Calculated properties

Crystal; System; Functional; Remark; Quadrupole coupling C_Q of ⁷¹Ga [MHz]
glassy InGaZnO4; "Ga atom (bonded to 5 O; to 6 O without the defect; 2.31 Å from the defect) at an O vacancy (charge 0; the missing O was bonded to 1 In and 3 Ga; nearest metals Ga at 1.8 Å, Ga at 2.3 Å, Ga at 2.3 Å, In at 2.4 Å and Ga at 3.6 Å)"; HSE06 on r²SCAN geometries; "such values missed their lab check; a learned potential made the glass; it may ionize in a larger cell"; 16.9